| crystal | system | method | remark | result |
|---|---|---|---|---|
| 4H-CSi | N–N defect pair (N_C–N_i), 4H, q = 0, Cs symmetry | DFT-r2SCAN | - | length of the defect's N-N bond 1.406 Å; net spin magnetic moment 0 μB |
| (Ga, La)-codoped w-AlN with Ga on 12.5% and La on 12.5% of cation sites | cell and ions relaxed to zero stress, single Al36Ga6La6N48 SQS cell | DFT-HSE06 | - | √(C_33^D/ρ) 8.70 km/s |
| gas-phase ion-pair formation e⁻ + Sn(acac) → Sn⁺ + acac⁻ + e⁻ | acac: acetylacetonato | ωB97M-V//ωB97X-D3(BJ) | not checked against measurements | thermochemical threshold at 0 K 7.87 eV |
| Si(100)-(2×1), with one NH2 and one H on each dimer, and every NH2 on the same side of the row | C atom (in C9H24HfN3; bonded to 3 H and C; one of 3 alike) of the adsorbed product of the step N-H* + Hf(NEtMe)4 → N-Hf(NEtMe)3* + HNEtMe, coverage 0.85 per nm² | PBEsol ΔSCF on r2SCAN+rVV10 geometries | its lab check passed, but had no case like this; the product may have lower forms | C 1s binding energy (referenced to the vacuum level of the adsorbate-free surface, calibrated to one measured line) 289.14 eV |